First-principles data

Hf4SSe6Te (P3m1), neutral Se vacancy (site 5 of 6), 36-atom cell / optB88-vdW / density of electronic states g(E) within roughly 0.4 eV on either side of the Fermi level 0.345 states/eV per atom
IrPd3Ni4Si8 (Cm, no. 8), neutral palladium self-interstitial, 32-atom cell / DFT-PBEsol / density of electronic states g(E) within roughly 0.4 eV on either side of the Fermi level 0.284 states/eV per atom
TaPt2Ni (F222) / DFT-HSE06 / calculated electronic band gap 0.00 eV
MoPt4 (I4/m), (100) surface, 6.2 Å film / PET-OMat-S (machine-learned potential) / surface formation energy 2.45 J/m²
UCu2As2 (P-3m1, no. 164) / PBEsol+SOC / density of electronic states g(E) within roughly 0.2 eV on either side of the Fermi level 0.933 states/eV per atom / max. atomic spin moment ms 1.702 μ_B / maximum magnitude of the site-projected orbital moment 2.279 μ_B
La2Cu2P3 (P-1, no. 2), neutral lanthanum-site vacancy (10-fold site), 28-atom cell, from the pure elements / DFT-PBEsol / energy of formation 5.03 eV
Ti2V3C4 (C2/m, no. 12), chromium-for-vanadium substitution (5-fold site), 1 in 9 / DFT-PBEsol / substitutional energy 0.97 eV
AlB2 (P6/mmm), (10-11) surface, 18.3 Å film / HISS / density of electronic states g(E) within roughly 0.2 eV on either side of the Fermi level 0.072 states/eV per atom
wurtzite magnesium telluride (P63mc, no. 186), rhodium-for-magnesium substitution, 1 in 18 / r2SCAN+D3(BJ) / total spin magnetic moment of the cell 3 μ_B / max. atomic spin moment ms 1.702 μ_B
Ca3Zn8In3 (C2/m, no. 12), cadmium-for-indium substitution (8-fold site), 1 in 6 / r2SCAN+D3(BJ) / density of electronic states g(E) within roughly 0.4 eV on either side of the Fermi level 0.354 states/eV per atom
SrZrPt2 (P4/mmm), (110) surface, 9.6 Å film / DFT-HSE06 (remark: doubtful: it includes the strain energy of another functional's geometry) / surface formation energy 0.87 J/m²
MgSc2N (10-10) (P63/mmc, no. 194), 11.1 Å film / DFT-HSE06 / density of electronic states g(E) within roughly 0.2 eV on either side of the Fermi level 0.571 states/eV per atom
A15 niobium-tin, gallium-for-tin substitution, 1 in 8 / DFT-HSE06 / substitutional energy 0.15 eV
PtPS (001) (P213, no. 198), 8.7 Å film / DFT-PBEsol / calculated electronic band gap 0.00 eV
Sc4GeS2 (P21/m, no. 11) / DFT-HSE06 / density of electronic states g(E) within roughly 0.4 eV on either side of the Fermi level 0.462 states/eV per atom
Ag5Se (10-10) (P-62m, no. 189), 4.4 Å film / DFT-r2SCAN / surface formation energy 0.97 J/m²
ScGe3 (Cmcm, no. 63), neutral germanium-site vacancy (site 2 of 3), 32-atom cell / DFT (LDA) / density of electronic states g(E) within roughly 0.4 eV on either side of the Fermi level 0.398 states/eV per atom
FeNi6Ge (P4/mmm, no. 123), neutral nickel-site vacancy (next to 4 Fe and 8 Ni), 32-atom cell, from the pure elements / DFT-PBEsol / energy of formation 2.04 eV
V8Cr (101) (I4/mmm, no. 139), 8.4 Å film / SevenNet-l3i5 (machine-learned potential) / surface formation energy 2.81 J/m²
ZrRhCuSi2 (I-4m2), (100) surface, 3.7 Å film / DFT-HSE06 / work function 4.20 eV
CaLaRh2 (P4/mmm, no. 123), neutral lanthanum on the calcium site, 32-atom cell / DFT-r2SCAN / density of electronic states g(E) within roughly 0.4 eV on either side of the Fermi level 0.428 states/eV per atom
TaNb3Fe8 (R3m), Co substituting for Fe (site 2 of 4), 1 in 32 / DFT-PBEsol / substitutional energy -0.02 eV
YScPd4Sn2 (R-3m), (11-20) surface, 4.6 Å film / r2SCAN+SOC (remark: doubtful: it includes the strain energy of another functional's geometry) / surface formation energy 1.11 J/m²
half-Heusler yttrium palladium bismuthide, neutral bismuth-site vacancy, 24-atom cell, from the pure elements / r2SCAN+D3(BJ)-ATM / energy of formation 4.00 eV
ordered Cd0.75Zn0.25Se0.75Te0.25 (Pmm2, no. 25), neutral selenium-site vacancy (site 1 of 3), 32-atom cell / DFT-PBEsol / calculated widest band gap in the vicinity of the Fermi level 1.224 eV / calculated energy of the lowest unoccupied state relative to the highest occupied state 1.224 eV
TiNbAlN (P-6m2, no. 187), neutral niobium on the aluminum site (next to 6 Al and 6 Ti), 32-atom cell / DFT-r2SCAN (remark: doubtful: the cell, or its vacuum, may be too small for this result) / mean outward displacement of first-shell atoms from the defect site 0.021 angstrom
CsAgTeS3 (001) (P21/c, no. 14), 12.2 Å film / DFT-r2SCAN (remark: doubtful: it includes the strain energy of another functional's geometry) / surface formation energy 0.54 J/m²
La3Bi2S (11-20) (P-3m1, no. 164), 4.5 Å film / MACE-MPA-0 (machine-learned potential) / surface formation energy 0.71 J/m²
Al4NP2As (Pmm2, no. 25), neutral phosphorus-site vacancy (site 2 of 2), 32-atom cell / GW (G0W0 from r2SCAN) / calculated widest band gap in the vicinity of the Fermi level 0.581 eV / calculated energy of the lowest unoccupied state relative to the highest occupied state 0.581 eV
Sc3MnAl3Si2 (10-10) (P-62m, no. 189), 11.4 Å film / DFT-r2SCAN (remark: not the ground state) / total magnetic moment per atom 0.31 Bohr magnetons per atom
Ag3TeSe3Br (R3m, no. 160), arsenic-for-selenium substitution, 1 in 12 / TM (remark: doubtful: it includes the strain energy of another functional's geometry) / substitutional energy 0.92 eV
barium magnesium fluoride (BaMgF4), (010) surface slab, about 7 Å thick / DFT-PBEsol / VBM depth below vacuum 8.28 eV